DFT results

Al3Au3Ca (space group #11) by r2SCAN meta-GGA -> permittivity at 633 nm (ε1) -12, permittivity at 633 nm (ε2) 15
RhRu (space group #187) by r2SCAN meta-GGA -> volume 13.6 Å³ per atom
O4PRbSn (space group #11) by r2SCAN meta-GGA -> distance to the next valence band 0.47 eV
Cs3AuH4 (space group Imm2) by r²SCAN+rVV10 shifted to the HSE06 gap -> computed onset above band gap 0.23 eV, onset of direct absorption at 10 per μm 2.95 eV, direct absorption at 589 nm 0.00 per μm, efficiency of an ideal solar cell 0.5 μm thick by direct absorption 7.1 %
CoNOPa (space group #123) by r2SCAN meta-GGA -> field gradient Vzz (Co) -2.90 ×10²¹ V/m², field gradient's asymmetry (Co) 0.00, quadrupole coupling size (Co) 29.4 MHz, highest NQR line (Co) 6.31 MHz, field gradient Vzz (O) -5.18 ×10²¹ V/m², field gradient's asymmetry (O) 0.03
Ir2Si4Y3 (space group #12) by r2SCAN meta-GGA -> permittivity at 633 nm (ε1) -2.1, permittivity at 633 nm (ε2) 13
Al2InTi9 (space group #123) by r2SCAN meta-GGA -> shear modulus 62.5 GPa, Young's modulus 156 GPa, Poisson ratio 0.25, density 4.85 g/cm³, hydrostatic bulk modulus 102 GPa, universal anisotropy index 1.4
CaCu2O4Sr (space group #38) by r2SCAN meta-GGA -> elastic constant (C44) 8.4 GPa, elastic constant (C55) 92.8 GPa, elastic constant (C66) 32.5 GPa
LiNb2O4 (space group Pnnm) by r2SCAN meta-GGA -> quadrupole coupling size (Nb) 32.4 MHz, highest NQR line (Nb) 5.30 MHz
Ge2Ni9Sc (space group #123) by r2SCAN meta-GGA -> mean Bader charge (Sc) 1.50 e, mean Bader charge (Ni) -0.21 e, mean Bader charge (Ge) 0.21 e
Be2O10P3Rb (space group #15) by r2SCAN meta-GGA -> energy of formation -2.62 eV per atom
Cs2RbK3I6 (space group C2/m) by r²SCAN+rVV10 -> quadrupole coupling size (Rb) 3.58 MHz, highest NQR line (Rb) 1.86 MHz